Simulation summary

Formula; Space group; Theory; Result
LuB2C2; #127; r²SCAN+rVV10, from the optical spectrum; intraband plasma frequency 5.33 eV
LiAg2VO4; I-42m; at 0 K, r²SCAN; "maximum clamped Pockels coefficient r^S 5.04 pm/V; maximum clamped electro-optic figure of merit n³r 54.0 pm/V; maximum ratio of clamped n³r to the dielectric constant in the field direction 3.35 pm/V"
CuCdSb; #216; isotropic Eliashberg theory in PBEsol; superconducting critical temperature T_c from the isotropic Eliashberg equations 0.0 K
Be2GeSe4; I-4; HSE06 hybrid DFT; calculated minimum vertical gap between the valence and conduction bands 2.24 eV